DFT results

Task: estimate the r2SCAN result for N₂NbTi in No. 166.
Answer: mean atomic volume 10.1 Å³ per atom

Task: estimate the r2SCAN result for As₂KNa₃Rb₂ in No. 224.
Answer: formation energy -0.44 eV atom⁻¹

Q: What does r2SCAN give for SrAlSnH in P3m1?
A: The density is 4.34 g/cm^3, the formation energy with respect to competing phases is -65 meV/atom and the cohesive energy is 3.29 eV atom⁻¹.

Q: What does r2SCAN+rVV10 with independent particles and HSE06's gap give for Br₇CuLiNb in No. 5 (gap: HSE06, wavelength: 589, thickness: 500)?
A: The difference in optical absorption threshold between polarizations is 0.09 eV, the absorption coefficient at 589 nm is 21.94 per μm, the maximum theoretical power conversion efficiency (PCE) of a solar absorber layer 500 nm thick is 29.5 % and the independent-particle electronic dielectric constant is 6.89.